DFT results

crystal  symmetry  case  theory  remark  result
α-Ti  P63/mmc  Si on Ti's site  DFT-PBEsol  this method missed its lab check  lowest principal value of the elastic dipole (positive if it expands the crystal) -5.0 eV; middle principal value of the elastic dipole (positive if it expands the crystal) -4.8 eV; highest principal value of the elastic dipole (positive if it expands the crystal) -4.8 eV
methylated amorphous SiO2 (a model of SiOCH), with 2.8 Si-CH3 and 1.4 OH per nm²  -  reaction O-[C3H9Si]* + SiH2I2 → O-SiH2I* + [C3H9Si]I at a full inhibitor layer of (dimethylamino)trimethylsilane (bound by SiMe3(NMe2) + H* → SiC3H9* + C2H7N; 0.7 per nm²), 1.45 nm² cell  r²SCAN+rVV10  not checked against measurements; one patch of a glass that a learned potential made; the slab may have a lower form  transition-state energy (relative to the separated reactants) 1.79 eV; activation barrier (from the adsorbed state) 2.29 eV; reaction energy (from the separated reactants to the adsorbed products) -0.37 eV; reaction energy (from the separated reactants to the separated products) 0.02 eV
Pt(MeCp)Me3 adsorbed on bare amorphous InGaZnO4  -  adsorbed without dissociation, 0.86/nm²  r²SCAN+rVV10  not checked against measurements; one small patch, and a learned potential made the glass  adsorption energy (negative if bound) -1.55 eV
ligand-transfer intermediate in the gas-phase reaction Rh(CH$_2$CHCH$_2$)$_3$ + Al(CH$_3$)$_2$Cl → Rh(CH$_2$CHCH$_2$)$_2$Cl + Al(CH$_2$CHCH$_2$)(CH$_3$)$_2$  -  S = 0, new bonds formed and old bonds not yet broken  ωB97X-D3(BJ)  -  entropy at 298 K and 1 bar relative to the separated reactants -190.1 J/(mol K); total Hirshfeld charge on the first reactant's atoms 0.24 e
gas-phase ion-pair formation e⁻ + AlH2(NMe2) → AlH2⁺ + NMe2⁻ + e⁻  -  -  CCSD(T)//ωB97X-D3(BJ)  not checked against measurements  thermochemical threshold energy at 0 K 10.72 eV
pristine β-Si$_3$N$_4$(0001)  -  B atom (bonded to 3 Cl, and to N of the surface) of intact adsorbed BCl3, 0.67 nm⁻² coverage  r²SCAN on r²SCAN+rVV10 geometries  the surface is metastable, as it has a lower form; at best metastable, as a reacted form is lower; less sure, as electrons probably drifted into a level that the hole pulls down  Bader charge of B (with the core hole, counting its charge) 0.71 e; adsorbate's gain of Bader electrons with the core hole (which overstates the charge transfer) 0.77
Si$_2$N$_2$O  Cmc2$_1$  ($\mathrm{H_{i}}$–$\mathrm{Vac_{N}}$) defect complex, charge +1, spin 1/2, about C1 symmetry, nucleus: Si with 1 O at 1.66 Å and 3 N at 1.71 to 1.72 Å, 3.1 Å from the atom with the most spin  DD-PBE0 on HSE06 geometries  this charge is never the stable one; the isotropic part lacks core polarization  isotropic ²⁹Si hyperfine coupling a -15.1 MHz; axial ²⁹Si hyperfine coupling b (A∥ = a + 2b) -1.47 MHz
the gas-phase dissociative ionization e⁻ + In(OSiH3) → In + SiH3O⁺ (rearranged) + 2 e⁻  -  -  r²SCAN-D4//ωB97X-D3(BJ)  not checked against measurements  thermochemical threshold energy at 0 K 10.69 eV
aqueous-phase reaction of Zn(OH)(OIn(OH)$_2$(H$_2$O))(H$_2$O)$_2$ with H$_2$O to give In(OH)$_3$(H$_2$O) and Zn(OH)$_2$(H$_2$O)$_2$  -  1 M undissociated species in pure water, implicit solvent only  ωB97M-V/SMD//B3LYP-D4  checked against only a few measurements  Gibbs energy of reaction at 25 °C 57.3 kJ/mol; electronic energy of reaction 100.3 kJ/mol
amorphous phase of In-Ga-Zn-O with 3:1:1 cation stoichiometry  -  O atom (bonded to 1 In and 3 Zn; 2.71 Å from the defect) at interstitial H (charge +1; as a hydroxyl; nearest metals Zn at 2.5 Å, In at 2.7 Å, Zn at 2.7 Å, In at 2.8 Å and Zn at 2.8 Å)  HSE06 on r²SCAN geometries  such values missed their lab check; a learned potential made the glass  quadrupole coupling C_Q of ¹⁷O 2.14 MHz
4H-SiC  -  ($\mathrm{O_{i}}$–$\mathrm{C_{i}}$) defect complex, 4H host, defect of charge +2 at the C site having 4 Si atoms between 1.88 and 1.90 Å away  DFT-r2SCAN  such values missed their lab check  initial-state C 1s binding-energy shift from the perfect crystal (one atom 1.0 Å from the defect's centre) 3.47 eV; initial-state C 1s binding-energy shift from the perfect crystal (one atom 1.1 Å from the defect's centre) 2.64 eV; initial-state C 1s binding-energy shift from the perfect crystal (one atom 2.5 Å from the defect's centre) 1.63 eV; initial-state C 1s binding-energy shift from the perfect crystal (mean over 2 atoms 2.6 Å from the defect's centre) 0.94 eV; initial-state C 1s binding-energy shift from the perfect crystal (one atom 3.2 Å from the defect's centre, the lower in value of 2 sorts there) 0.88 eV; initial-state C 1s binding-energy shift from the perfect crystal (mean over 2 atoms 3.2 Å from the defect's centre, the higher in value of 2 sorts there) 1.00 eV
CH2CNHCH adsorbed on Ru(0001)  -  -  rev-vdW-DF2  -  net Bader charge on the adsorbate -0.62 e; work function change on adsorption (one adsorbate per 1.02 nm²) -0.85 eV; highest harmonic wavenumber of the adsorbate 3310 cm-1
the aqueous cleavage of the Ga-O bond of Ga(OH)2(H2O)-OSn(OH)3 (a cluster model of an oxide of In, Ga, Zn or Sn, such as IGZO or ITO) by oxalic acid  -  3 further explicit waters, etchant at 1 mol/L, a path on which the metal first binds the new group  LC-ωPBE-D3(BJ)/SMD//B3LYP-D4  this method missed its lab check; the change with temperature is unreliable; the metal has fewer neighbors than in many solids, so may react far more easily than its film; the metal may hold too few waters; ωB97M-V's barriers on metals are below measured ones; forms with a further bridge, which can be much lower, were left out  log10 of the Eyring rate per bond in s⁻¹ (80 °C, 1 mol/L of etchant) 3.5
TaPbSe$_2$  P$\bar{6}$m2  after r2SCAN structural relaxation  r²SCAN + spin-orbit coupling  the lattice has imaginary phonons at 295 K in one or more functionals  mean Fermi velocity 6.88 ×10⁵ m/s
the gas-phase reaction InMe3(thf) → InMe3 + THF  -  thf: tetrahydrofuran  ωB97M-V//PBE0-D3(BJ)  this method missed its lab check  bond dissociation enthalpy at 298 K 58.0 kJ/mol; Gibbs energy of reaction at 298 K and 1 bar 11 kJ/mol; Gibbs energy of reaction at 500 K and 1 bar -22 kJ/mol; Gibbs energy of reaction at 700 K and 1 bar -54 kJ/mol
ZrO$_2$ + 3.12 at.% Mg (cation basis), orthorhombic Pbca, antipolar, with 1.56% of O sites empty to balance the dopant charge  -  epitaxially strained to the (001) plane of the polar phase at -1% biaxial strain, in its own lowest-energy orientation, single Zr$_{31}$MgO$_{63}$ SQS  r²SCAN+rVV10  not checked against measurements  energy relative to the polar Pca21 film -15.8 meV per formula unit
wurtzite AlN with Zn on 16.7% of the cation sites and Ti on 16.7% of the cation sites  -  (0001) film at -3% biaxial strain, one quasi-random Al32Zn8Ti8N48 cell, single domain  DFT-PBEsol  not checked against measurements  elastic constant C11 353 GPa; elastic constant C12 170 GPa; elastic constant C13 130 GPa; elastic constant C33 359 GPa; elastic constant C44 74 GPa
PdLi$_2$H$_2$  I4/mmm  after r2SCAN structural relaxation  DFT-r2SCAN  -  ballistic conductance per area (across the (001) plane) 0.0562 ×10¹⁵ S/m²; ballistic conductance per area (across the (100) plane) 0.252 ×10¹⁵ S/m²; ballistic conductance per area (across the (110) plane) 0.251 ×10¹⁵ S/m²; ballistic conductance per area (across the (101) plane) 0.241 ×10¹⁵ S/m²; ballistic conductance per area (across the (111) plane) 0.247 ×10¹⁵ S/m²
fluorinated anatase TiO2(101), with 10.3 F per nm²  -  reaction Ti(acac)4* → Ti vacancy + Ti(acac)4(g) at a top Ti atom (originally bonded to 4 O and 2 F), 1.16 nm² cell  RPBE//r²SCAN+rVV10  not checked against measurements; crowded by its periodic images  desorption energy of the etch product -0.54 eV
Al(O) Σ11 (113)/[1$\bar{1}$0] symmetric tilt grain boundary, fcc Al host with O at the boundary  -  solute coverage of one atom per 0.93 nm²  RPBE  the same calculation in r2SCAN missed its lab check  segregation energy from an interstitial site in bulk Al (negative if bound) (most stable site) -0.09 eV
gas-phase ion-pair formation e⁻ + RuCp(allyl)(CO) → RuCp(CO)⁺ + allyl⁻ + e⁻  -  -  PBE0-D3(BJ)//ωB97X-D3(BJ)  not checked against measurements  thermochemical threshold energy at 0 K 9.63 eV
CaF2  Fm-3m  W on Ca's site  r²SCAN with HSE06 band edges  spin-orbit coupling matters here, and is left out; less sure for a partly filled d or f shell; the host's gap may be too narrow  transition level above valence band (+2/+1) 5.62 eV; transition level below conduction band (+2/+1) 3.82 eV; transition level above valence band (+1/0) 7.54 eV; transition level below conduction band (+1/0) 1.91 eV
formation of the SnH$_2$(SH)⁺/H⁻ ion pair in electron collisions with free SnH$_3$(SH) molecules  -  -  PBE0-D3(BJ)//ωB97X-D3(BJ)  not checked against measurements  thermochemical threshold energy at 0 K 9.69 eV
splitting of chemisorbed H$_2$O into adsorbed OH and a hydrogen adatom on Al-terminated RuAl(100)  -  -  harmonic transition-state theory on r²SCAN+rVV10//rev-vdW-DF2  the same calculation in rev-vdW-DF2 missed its lab check on barriers  log10 of the forward rate constant in s⁻¹ (200 °C) 9.4; log10 of the forward rate constant in s⁻¹ (300 °C) 9.9; log10 of the forward rate constant in s⁻¹ (400 °C) 10.3; log10 of the backward rate constant in s⁻¹ (300 °C, per site at unit coverages) 3.1; log10 of the reaction probability per collision from the gas (300 °C) -0.2
amorphous phase of In-Ga-Zn-O with 10:1:1 cation stoichiometry  -  Ga atom (bonded to 4 O; 2.90 Å from the defect) at interstitial H (charge +1; as a hydroxyl; nearest metals In at 2.6 Å, In at 2.7 Å, In at 2.7 Å, Ga at 2.9 Å and In at 3.0 Å)  LAK on r²SCAN geometries  such values missed their lab check; a learned potential made the glass; the sign means little, as η is near 1  quadrupole coupling C_Q of ⁷¹Ga -14.7 MHz
N_O in a-In$_2$O$_3$  -  mean over sites, Fermi level at the conduction band minimum, against ½N$_2$ and ½O$_2$  HISS  a learned potential made the glass; not checked against measurements, and a related check on crystals missed  formation energy (charge +1) 5.60 eV; formation energy (charge -1) 4.19 eV
an adlayer of atomic F on Si-terminated C49-TiSi2(021) (axes a < c < b)  -  1.36 nm² cell  r²SCAN+rVV10//rev-vdW-DF2  not checked against measurements; the surface itself rearranges; at best metastable in rev-vdW-DF2; may be far too high, as forms that rebuild the surface were set aside  mean formation energy per adsorbate (22.1 per nm², against F2(g)) -4.02 eV
zincblende Si$_{0.5}$Ge$_{0.5}$  -  $\mathrm{B_{i}}$ defect, atomically ordered alloy, net magnetization 0 μB/cell (q = +1), 1 μB/cell (q = 0), metastable structure at q = 0  DD-r²SCAN  one charge is never the lowest (negative U)  transition level above valence band (+1/0) 0.73 eV; transition level below conduction band (+1/0) 0.36 eV
amorphous phase of In-Ga-Zn-O with 4:2:3 cation stoichiometry  -  In atom (bonded to 5 O; 3.67 Å from the defect) at an O vacancy holding one H (charge -1; as H on metal; the missing O was bonded to 3 In and 1 Zn; nearest metals In at 1.9 Å, In at 2.2 Å, In at 2.2 Å, In at 2.4 Å and Zn at 2.9 Å)  LAK on r²SCAN geometries  such values missed their lab check, which had only other elements; a learned potential made the glass; it may ionize in a larger cell; metals trap two of the electrons, and in HSE06 such forms are almost never as stable as charge +1  quadrupole coupling C_Q of ¹¹⁵In -79 MHz
ScF3(100) at its fivefold site  -  reaction Sc* + 3 F* + 2 Si(CH3)3(OCH3)(g) → Sc vacancy + ScF(OCH3)2(g) + 2 SiF(CH3)3(g) at a top Sc atom (originally bonded to 5 F), 1.62 nm² cell  rev-vdW-DF2//r²SCAN+rVV10  r2SCAN+rVV10 missed its lab check on which materials etch; the vacancy's form may be peculiar to r2SCAN+rVV10  overall reaction energy per atom removed 5.02 eV
amorphous phase of In-Ga-Zn-O with 2:1:2 cation stoichiometry  -  Ga atom (bonded to 5 O at 1.82 to 2.25 Å), non-defective cell, melt-quench realization 2  r²SCAN with semicore states  such values missed their lab check; a learned potential made the glass  quadrupole coupling C_Q of ⁷¹Ga -17.7 MHz
reaction Ti(N(CH3)2)3(Cp)* + H* → Ti(N(CH3)2)2(Cp)* + HN(CH3)2* on Al-terminated Al3Ti(110)  -  -  harmonic transition-state theory on RPBE//rev-vdW-DF2  a lower path, on which other bonds change too, may exist; only an estimate, as no saddle converged  log10 of the forward rate constant in s⁻¹ (200 °C, per site at unit coverages) -0.1; log10 of the forward rate constant in s⁻¹ (300 °C, per site at unit coverages) 2.2; log10 of the forward rate constant in s⁻¹ (400 °C, per site at unit coverages) 3.8; log10 of the backward rate constant in s⁻¹ (300 °C, per site at unit coverages) -5.8